DFT results

Crystal & Space group & Case & Functional & Remark & Result \\
\hline
nitrogen interstitial impurity at the Σ75 asymmetric boundary in bcc molybdenum ((3 $\bar{4}$ 0)/(2 $\bar{1}$1 10), 52.2° misorientation) & - & site ranked 47 of 147 from the most stable by a learned potential, 0.67 solute atoms per nm² & PBEsol & not checked against measurements & segregation energy vs. lowest-energy bulk site in Mo (E$_{seg}$ < 0: bound) -1.42 eV \\
quartz (silica) & P3$_2$21, #154 & As$_{\mathrm{Si}}$–B$_{\mathrm{Si}}$ complex, in its lowest form at each charge & HSEsol & the supercell may bias an open shell's anisotropy; not checked against measurements & lowest principal value of the defect elastic dipole, q = +1, Fermi energy at the valence-band maximum (expansion positive) -6.5 eV; second-largest principal value of the elastic dipole tensor P$_{ij}$ at q = +1 with the Fermi level at the valence band edge (positive sign for expansion) -3.8 eV; largest principal elastic dipole component, q = +1, Fermi level referenced to and set at the VBM (positive sign for lattice dilation) -3.3 eV \\
bond-breaking step that turns adsorbed SiF$_3$N(CH$_3$)$_2$ into adsorbed SiF$_2$N(CH$_3$)$_2$ plus fluorine adatom on Ni/Si-terminated NiSi(111) & - & - & RPBE//rev-vdW-DF2 & the saddle is mainly another motion than the bond's breaking & E$_a$,app (from the gas-phase reactant) 1.11 eV \\
product complex for the gas-phase ligand-exchange reaction AlF3 + AlCl3 → AlClF2 + AlCl2F & - & in the singlet electronic state & ωB97X-D3(BJ) & - & distance between the Al and F atoms whose bond is broken in the reaction 1.81 Å; Mayer bond order of the reaction's scissile Al–F bond 0.62; distance between the Al and Cl atoms whose bond is broken in the reaction 4.16 Å; Mayer bond order of the reaction's scissile Al–Cl bond 0.00; Al–Cl distance (bond formed in the reaction) 2.06 Å; Al-Cl Mayer bond order (bond formed by the reaction) 1.27 \\
SiN:H (amorphous, H content 20 at.%, model Si$_{44}$N$_{62}$H$_{26}$) & - & reaction Si-N + HF → Si-F + H-N of one molecule with one Si-N bond, at one 1.76 Å bond picked as typical, with the attacked Si bonded to 4 N, and the leaving N to 3 Si at angles of 120° and 122° to the bond & PBE0-D3(BJ) on r2SCAN+rVV10 geometries & barely checked against measurements; the glass is a bond-switching model; probably about 0.2 eV too low, to judge by coupled cluster on molecules; the highest of 2 saddles; the attacked bond doesn't fully break; a higher saddle may lie on the way & transition-state energy relative to the gas-phase molecule and pristine glass 0.69 eV; E$_a$ (from the molecule's lowest state next to the bond) 0.99 eV \\
amorphous ternary oxide containing indium and gallium in a mole ratio of 1 to 2 & - & Ga atom (with a share of the trapped electrons; neighbours O at 1.88, 1.88 and 1.92 Å; nearest metal In at 2.68 Å; 1.49 Å from the defect) at an O vacancy (charge 0; the missing O was bonded to 2 In and 2 Ga; nearest metals Ga at 1.5 Å, In at 1.9 Å, In at 2.3 Å, Ga at 2.5 Å and Ga at 3.4 Å) & HSE06 ΔSCF on r2SCAN geometries & not checked against measurements; a learned potential made the glass & Ga 2p chemical shift in binding energy, referenced to the average of all Ga sites in the defect-free film -0.79 eV \\
bare Cu(111) as against amorphous SiO$_2$ with 4.1 × 10¹⁴ OH/cm² & - & initial uptake of (diisopropylamino)silane with no inhibitor, precursor at 10 Pa & transition-state theory on rev-vdW-DF2//r2SCAN+rVV10 (no better than guessing on published processes) & this method missed its lab check on sticking probabilities; first steps on ideal surfaces, not a film's selectivity; one patch of a glass that a learned potential made; the reference surface relaxed to a lower form; the slab has a lower form; this approach missed its lab check on selectivity; uptake on Cu(111) may be too high & log10 of the uptake rate ratio of Cu(111) to SiO$_2$ at 150 °C 0.1; log10 of the uptake rate ratio of Cu(111) to SiO$_2$ at 250 °C 1.0; log10 of the uptake rate ratio of Cu(111) to SiO$_2$ at 350 °C 1.9 \\
Cu_W substitutional defect in amorphous WSi$_2$ & - & mean over sites & RPBE on r2SCAN geometries & not checked against measurements; a learned potential made the glass & ΔE$_{sub}$, reference: bulk Cu, bulk W 0.97 eV \\
bare (001) face of TiSi$_2$ in the C54 structure (Strukturbericht notation) & - & reaction [CH3O]* + Ru(tmm)(CO)3 → [CH3O]Ru(tmm)(CO)2* + CO (Ru(tmm)(CO)3 = tricarbonyl(trimethylenemethane)ruthenium) at a full inhibitor layer of trimethoxy(propyl)silane (bound by Si(nPr)(OMe)3 → SiC5H13O2* + CH3O*; 1.3 per nm²), 1.57 nm² cell, gas at 10 Pa & transition-state theory on rev-vdW-DF2//r2SCAN+rVV10 & not checked against measurements; a higher saddle may lie on the way; a spectator ligand has slipped on or left its metal; an unconfirmed saddle; the slab has a lower form; with estimated vibrations & log k (base 10, k in s⁻¹) for the surface reaction from the adsorbed state at 250 °C 2.1 \\
gas-phase dissociation SbCl2(NMe2)⁺ → SbCl(NMe2) + Cl⁺ & - & - & ωB97M-V//ωB97X-D3(BJ) & not checked against measurements & 0 K dissociation energy 8.36 eV \\
wurtzite GaN doped with 8.33% Sc on the cation sites & - & (0001) film at +3% biaxial strain, one quasi-random Ga44Sc4N48 cell, uniform polarization reversal through the layered hexagonal structure & r2SCAN+rVV10 & - & transition-state volume per cation 22.37 Å^3; c/a (TS) 1.435; computed bandgap energy (at the transition state) 2.05 eV \\
Sc-doped polar orthorhombic ZrO$_2$ (Pca2₁) with Sc on 6.25% of cation sites and charge-compensating vacancies on 1.56% of O sites & - & clamped to the polar phase's (001) plane at +1% biaxial strain, in its own lowest orientation, one quasi-random Zr30Sc2O63 cell & r2SCAN+rVV10 & - & volume per cation 34.18 Å^3; mean biaxial stress (tension positive) 2.4 GPa \\
reaction CH$_3$CH$_2$CH$_2$(a) → CH$_3$CH$_2$CH(a) + H(a) on IrSi(011), Si termination, b < a < c axis convention & - & - & RPBE//rev-vdW-DF2 & - & transition-state energy relative to the adsorbed reactant 1.17 eV \\
non-crystalline In–Ga–Zn oxide with [In]:[Ga]:[Zn] = 2:1:2 & - & In atom (with a share of the trapped electrons; neighbours O at 2.11, 2.14, 2.18, 2.22 and 2.43 Å; nearest metal In at 2.79 Å; 3.56 Å from the defect) at an O vacancy holding one H (charge -1; as H on metal; the missing O was bonded to 1 In, 1 Ga and 1 Zn; nearest metals Ga at 1.9 Å, Zn at 1.9 Å, In at 2.2 Å, In at 3.5 Å and Ga at 3.5 Å) & LAK ΔSCF on r2SCAN geometries & not checked against measurements; a learned potential made the glass; it may ionize in a larger cell; metals trap two of the electrons, and in HSE06 such forms are almost never as stable as charge +1; without the cell's charged background, about 0.2 eV higher per unit of positive charge & In 3d chemical shift in binding energy, referenced to the average of all In sites in the defect-free film -0.61 eV \\
InGaZnO4 & P2/m & vacancy of Ga next to interstitial H, with its cations ordered, net spin 0 μB at charge 0 and 1 μB at charge -1, in a metastable form at charge 0 & DD-r2SCAN & one charge is never the lowest (negative U); a lower electronic state was found & charge-state transition level (1−/0) referenced to the VBM 0.02 eV; charge-state transition level (1−/0) under the CBM 4.07 eV \\
gas-phase reaction BBr3 + H2S → BBr2(SH) + HBr & - & - & transition-state theory on ωB97M(2)//PBE0-D3(BJ) & not checked against measurements; the barrier from the reactants' complex may be much higher & log10(k′/s⁻¹), with k′ the pseudo-first-order rate constant at 100 Pa co-reactant and 200 °C -5.9; log10(k′/s⁻¹), with k′ the pseudo-first-order rate constant at 100 Pa co-reactant and 300 °C -4.4; log10(k′/s⁻¹), with k′ the pseudo-first-order rate constant at 100 Pa co-reactant and 400 °C -3.2 \\
gaseous HfF4(C2H4) & - & name: (ethylene)tetrafluorohafnium & ωB97M-V//ωB97X-D3(BJ) & - & C 2p character of the added electron's orbital in the geometry-optimised anion 72 %; Hf 5d character of the added electron's orbital in the geometry-optimised anion 15 %; F 2p character of the added electron's orbital in the geometry-optimised anion 4 %; proportion of the additional electron's orbital in the relaxed negative ion not described by the free atoms' occupied shells 5 %; r$_{rms}$ of the extra electron's orbital in the relaxed anion 1.7 Å \\
rutile TiO$_2$/HfO$_2$ (100) superlattice & - & 5 and 1 cation planes in turn, stress-free, space group P2 & HSE06 on r2SCAN+rVV10 geometries & not checked against measurements; the rutile cell can't hold a distortion that may lower it & computed bandgap energy 3.55 eV \\
yttrium monosilicide & Cmcm, #63 & vacancy-mediated Si self-diffusion jump, 3.84 Å jump with fractional vector 0, 0, -1 & r2SCAN + a wind-force scattering model & this method missed its lab check; not relaxed in its magnetic state; its sign is often wrong in transition metals & K (= Z*$_w$·ρ, j ∥ jump direction, negative along the electron flow) -170 uOhm cm \\
pair of neutral H and Sn atoms in vacuum & - & lowest electronic state found, head-on collision, by centre-of-mass energy & scalar-relativistic PBE0 & not checked against measurements & distance of closest approach at 1000 eV 0.2016 Å; distance of closest approach at 3000 eV 0.1079 Å \\
reaction HCN(g) → CN(g) + H(g) & - & parent molecule: hydrogen cyanide & B2GP-PLYP-D3(BJ)//ωB97X-D3(BJ) & not checked against measurements & bond dissociation energy at 0 K 5.51 eV \\
TiN(111) with θ(O) = 1 at the next N sites and θ(H) = 1/3 on top of the O & - & reaction O-[C5H13O2Si]* + Hf(NMe2)4 → O-Hf(NMe2)3* + [C5H13O2Si]NMe2 (Hf(NMe2)4 = tetrakis(dimethylamido)hafnium) at a full inhibitor layer of trimethoxy(propyl)silane (bound by Si(nPr)(OMe)3 + H* → SiC5H13O2* + CH4O; 1.8 per nm²), 1.62 nm² cell & optB88-vdW//r2SCAN+rVV10 & not checked against measurements; from a constrained structure, not a true saddle; other bonds change too & ΔE‡ relative to the separated reactants 3.41 eV; transition-state energy relative to the adsorbed state 4.63 eV \\
a stack of α-In2Se3-type In2S3 (fourfold side down), α-In2Se3-type In2S3 (fourfold side down) and α-In2Se3-type In2S3 (fourfold side up) (bottom to top) in AbBcA BaAcB AcBbA stacking & - & sites lettered from the bottom, anions in capitals & optB86b-vdW & not checked against measurements & lattice constant (fixed at the monolayer value) 3.882 Å \\
nitrogen vacancy near the Si$_3$N$_4$/Si(111) interface & - & 3.6 Å into the amorphous Si3N4 from interface 2, at a site bonded to 3 Si & HSE06 & one site in one model; a metastable level; the glass itself may hold the carrier; the carrier is trapped on other atoms nearby; not converged with the cell's size; this method missed its lab check & (0/-1) charge transition level above the a-Si$_3$N$_4$ VBM 2.34 eV; depth of the (0/-1) defect level below the conduction band edge of amorphous Si$_3$N$_4$ 2.10 eV \\
the aqueous cleavage of the Ga-N bond of [Ga(OH)3-NH2]⁻ (a cluster model of GaN in an alkali) by HF with H3O⁺ & - & 3 further explicit waters, etchant at 1 mol/L, its parts already together, a path on which the metal first binds the new group & r2SCAN-D4/SMD//B3LYP-D4 & this method missed its lab check; the metal has fewer neighbors than in many solids, so may react far more easily than its film; the metal may hold too few waters; ωB97M-V's barriers on metals are below measured ones & overall free-energy barrier ΔG‡ (25 °C, largest climb from the reactants or any earlier minimum) 33.8 kJ/mol; base-10 logarithm of the per-bond Eyring rate in s⁻¹ at 25 °C and a pre-associated etchant concentration of 1 mol L⁻¹ 6.9 \\
rutile tin dioxide & P4$_2$/mnm, #136 & B$_{\mathrm{Sn}}$ defect & HSE06 & not checked against measurements & zero-phonon line energy E$_{ZPL}$ for capture of an electron by the defect with charge 0 1.46 eV; Franck–Condon relaxation energy on electron trapping by the 0 charge state 1.20 eV; average phonon energy for electron capture in charge state 0 62 meV; S (Huang–Rhys, lower bound) for e⁻ capture at q = 0 19.6; classical barrier for nonradiative electron capture in the 0 charge state 0.01 eV \\
SnHI$_3$⁺ → H⁺ + SnI$_3$ in the gas phase & - & - & ωB97M-V//ωB97X-D3(BJ) & not checked against measurements & 0 K dissociation energy 6.98 eV \\
V-phase Sc$_2$AlSi$_2$ & - & r2SCAN structure & PBEsol & - & product of bulk resistivity and electron mean free path for current along a, with constant mean free path 23.1 ×10⁻¹⁶ Ω m²; ρ₀λ product along c (constant mean free path approximation) 20.3 ×10⁻¹⁶ Ω m²; resistivity × mean free path (constant MFP, based on direction-averaged conductivity) 22.1 ×10⁻¹⁶ Ω m² \\
bond-breaking step that turns adsorbed CH$_3$O into adsorbed HCHO plus hydrogen adatom on Co/Si-terminated CoSi(100) & - & - & rev-vdW-DF2 & this method missed its lab check & transition-state energy relative to the adsorbed reactant 0.73 eV \\
reaction Ru(acac)* + H* → Ru* + Hacac* on Al-terminated RuAl(100) & - & Hacac: acetylacetone (enol), acac: acetylacetonate & r2SCAN+rVV10//rev-vdW-DF2 & this method puts whole depositions too far uphill & reaction energy for separately adsorbed reactants and products 0.41 eV \\
Pca2₁ HfO$_2$ with Si on 6.25% and Ce on 6.25% of the cation sites & - & stress-free, one quasi-random Hf28Si2Ce2O64 cell & LDA & not checked against measurements & B$_H$ 196 GPa; shear modulus (Voigt–Reuss–Hill average) 92 GPa \\
the gas-phase dissociative electron attachment e⁻ + CoH(CO)3 → Co(CO)3 + H⁻ & - & - & B2GP-PLYP-D3(BJ)//ωB97X-D3(BJ) & not checked against measurements; the double hybrid and the other functionals disagree; spin-contaminated & thermochemical threshold E$_{th}$(0 K) 2.97 eV \\